Calculated properties

According to r2SCAN, V_O-C_O in m-HfO₂ (O site (3 × Hf, 2.04–2.14 Å) + O site (4 × Hf, 2.14–2.25 Å), q = 0) has a Bader atomic charge at a single Hf site (distance to defect centre: 3.3 Å) of 2.58 e, a Bader atomic charge at a single O site (distance to defect centre: 3.3 Å) of -1.34 e, a Bader atomic charge at a single O site (distance to defect centre: 3.4 Å) of -1.31 e, a Bader atomic charge at a single O site (distance to defect centre: 4.0 Å) of -1.35 e, a Bader atomic charge at a single O site (distance to defect centre: 4.7 Å) of -1.30 e and a Bader atomic charge at a single O site (distance to defect centre: 5.0 Å) of -1.32 e.